First-principles data

rev-vdW-DF2 predicts that an ordered monolayer of the thiol C10H5F17S (R-SH → RS* + H*, R = 1H,1H,2H,2H-perfluorodecyl, H* on a surface anion) on pristine AlN(101̄0) (2.59 molecules per nm², 2 per cell) (remark: this kind of calculation missed its lab check; a packing with broken molecules is lower, so the layer may not last) has a monolayer thickness (from the uncoated surface's top atom to the molecules', not counting H) of 11.0 Å.
rev-vdW-DF2 gives an ordered monolayer of the sulfonic acid C18H38O3S (R-SO3H → RSO3* + H*, R = octadecyl, H* on a surface anion) on bare GaN(10-10) (3.04 molecules per nm², 1 per cell) (remark: this kind of calculation missed its lab check) a monolayer thickness (from the uncoated surface's top atom to the molecules', not counting H) of 16.2 Å.
rev-vdW-DF2 gives an ordered monolayer of C6H6O (R-OH → RO* + H*, R = phenyl, H* on a surface anion) on clean rutile GeO₂(110) (2.8 molecules per nm², 1 per cell) (remark: this kind of calculation missed its lab check; sensitive to the slab's thickness) a monolayer thickness (from the uncoated surface's top atom to the molecules', not counting H) of 3.4 Å.
rev-vdW-DF2 predicts that an ordered monolayer of the thiol C7H8S (R-SH → RS* + H*, R = benzyl, H* on a surface anion) on clean anatase TiO₂(101) surface (2.58 molecules per nm², 1 per cell) (remark: this kind of calculation missed its lab check; protons moved, so the layer isn't quite the equation's product) has a monolayer thickness (from the uncoated surface's top atom to the molecules', not counting H) of 4.3 Å.
rev-vdW-DF2 gives an ordered monolayer of the alcohol C10H5F17O (R-OH → RO* + ½ H2, R = 1H,1H,2H,2H-perfluorodecyl) on pristine Cu(111) (3.64 molecules per nm², 2 per cell) (remark: this kind of calculation missed its lab check) a monolayer thickness (from the uncoated surface's top atom to the molecules', not counting H) of 14.1 Å.
rev-vdW-DF2 gives an ordered monolayer of the phosphonic acid C11H23O3P (R-PO(OH)2 → RPO3H* + ½ H2, R = undec-10-enyl) on pristine NiAl(110) (4.33 molecules per nm², 1 per cell) (remark: this kind of calculation missed its lab check) a monolayer thickness (from the uncoated surface's top atom to the molecules', not counting H) of 14.3 Å.
rev-vdW-DF2 predicts that an ordered monolayer of the alcohol C18H38O (R-OH → RO* + H*, R = octadecyl, H* on a surface anion) on unpassivated (010) face of β-Ga₂O₃ (1.46 molecules per nm², 1 per cell) (remark: this kind of calculation missed its lab check; includes a rearrangement of the surface) has a monolayer thickness (from the uncoated surface's top atom to the molecules', not counting H) of 7.6 Å.
rev-vdW-DF2 predicts that an ordered monolayer of the phosphonic acid C12H27O3P (R-PO(OH)2 → RPO3* + H2, R = dodecyl) on pristine Ir(111) (5.24 molecules per nm², 1 per cell) (remark: this kind of calculation missed its lab check) has a monolayer thickness (from the uncoated surface's top atom to the molecules', not counting H) of 16.6 Å.
rev-vdW-DF2 predicts that an ordered monolayer of the amine C4H11N (R-NH2 → RNH2*, R = butyl) on bare Re(0001) (4.36 molecules per nm², 2 per cell) (remark: this kind of calculation missed its lab check) has a monolayer thickness (from the uncoated surface's top atom to the molecules', not counting H) of 7.0 Å.
rev-vdW-DF2 predicts that an ordered monolayer of the phosphonic acid C10H6F17O3P (R-PO(OH)2 → RPO3H* + H*, R = 1H,1H,2H,2H-perfluorodecyl, H* on a surface anion) on bare tetragonal SrTiO3(001), TiO2-ended (2.2 molecules per nm², 2 per cell) (remark: this kind of calculation missed its lab check) has a monolayer thickness (from the uncoated surface's top atom to the molecules', not counting H) of 11.1 Å.
rev-vdW-DF2 predicts that an ordered monolayer of the alcohol C8H18O (R-OH → RO* + ½ H2, R = octyl) on pristine Ta(110) (3.72 molecules per nm², 2 per cell) (remark: this kind of calculation missed its lab check) has a monolayer thickness (from the uncoated surface's top atom to the molecules', not counting H) of 8.6 Å.
rev-vdW-DF2 predicts that an ordered monolayer of the carboxylic acid C7H6O2 (R-COOH → RCOO* + ½ H2, R = phenyl) on uncoated θ-TaN(0001) whose outermost layer is Ta (3.84 molecules per nm², 2 per cell) (remark: this kind of calculation missed its lab check; a carboxylate has bent over, and binds through its carbon too; a ring has leant over, and binds through its carbons) has a monolayer thickness (from the uncoated surface's top atom to the molecules', not counting H) of 5.3 Å.
rev-vdW-DF2 gives an ordered monolayer of the alkyne C8H6 (R-C≡CH → RCC* + ½ H2, R = phenyl) on pristine Au(111) (4.58 molecules per nm², 2 per cell) (remark: this kind of calculation missed its lab check; without the herringbone reconstruction) a monolayer thickness (from the uncoated surface's top atom to the molecules', not counting H) of 6.6 Å.
rev-vdW-DF2 predicts that an ordered monolayer of the alkyne C20H38 (R-C≡CH → RCC* + ½ H2, R = octadecyl) on pristine RuAl(110) (3.99 molecules per nm², 1 per cell) (remark: this kind of calculation missed its lab check; r2SCAN+rVV10's magnetism here may be an artefact) has a monolayer thickness (from the uncoated surface's top atom to the molecules', not counting H) of 18.0 Å.